Simulation summary

When AuAg₃ (C2/m) is calculated with DFT-LDA, the lattice parameter along the a axis is 18.60 angstrom, the length of lattice vector b is 2.845 angstrom, the c is 4.904 angstrom, the crystal density is 13.38 g cm⁻³, the ⟨d_NN⟩ is 2.818 angstrom and the cell angle beta (conventional cell) is 95.21 deg.